DFT results

Ni2GeSi (P21/m), (010) surface, 6.8 Å film by PBEsol (remark: doubtful: it includes the strain energy of another functional's geometry) -> surface energy γ 1.84 J m⁻²
orthorhombic calcium manganese oxide, (100)-oriented surface, 10.7 Å film by LDA (remark: not the ground state) -> total magnetic moment per atom 0.60 μB/atom
WHfSe4 (No. 8) by r2SCAN+rVV10 -> electronic density of states near the Fermi level (within about 0.2 eV) 0.456 states/eV per atom
PdAuSn8 (No. 21) by LDA -> calculated band-gap energy 0.00 eV
ruthenium diboride (No. 59), (100)-oriented surface, 4.3 Å film by r2SCAN -> surface energy γ 2.85 J m⁻²
orthorhombic tritantalum pentanitride, (001)-oriented surface, 5.1 Å film by HSE06@PBE -> calculated minimum direct band gap 1.892 eV
GeSi2C2Sn (No. 156), Bi_Sn (site 2 of 2), 25% Bi by r2SCAN -> average distance from the impurity site to the 4 nearest atoms 2.582 Å
cubic dititanium carbide by RPBE -> electronic density of states near the Fermi level (within about 0.4 eV) 0.562 states/eV per atom